NiMn2WO6 in R3 by r²SCAN+U → formation energy from the elements -1.96 eV atom⁻¹
BaTa3Zn5 in P-6m2, hexagonal by DFT-r2SCAN → formation energy from the elements 0.09 eV atom⁻¹
WSb2Se5 in P21/c, monoclinic by r²SCAN+rVV10 → formation energy from the elements -0.36 eV atom⁻¹
InTaF3 in P21/c, monoclinic by DFT-r2SCAN → formation energy from the elements -2.42 eV atom⁻¹
Sc29Ta8Ag38Al5 in I-42m, tetragonal by DFT-r2SCAN → formation energy from the elements -0.23 eV atom⁻¹
BaCo4N2 in P-1 by DFT-r2SCAN → formation energy from the elements -0.19 eV atom⁻¹
SiTeS in Cc, monoclinic by r²SCAN+rVV10 → formation energy from the elements -0.37 eV atom⁻¹
iron digermanide in Cmce, orthorhombic by DFT-r2SCAN → formation energy from the elements 0.17 eV atom⁻¹
SrTaSO7 in Aea2, orthorhombic by DFT-r2SCAN → formation energy from the elements -2.46 eV atom⁻¹
ScGaHfO5 in C2/m, monoclinic by DFT-r2SCAN → formation energy from the elements -3.22 eV atom⁻¹
Mg3Mn2N4 in Cmcm, orthorhombic by DFT-r2SCAN → formation energy from the elements -0.73 eV atom⁻¹
TaB6 in P-3m1, trigonal by DFT-r2SCAN → formation energy from the elements -0.14 eV atom⁻¹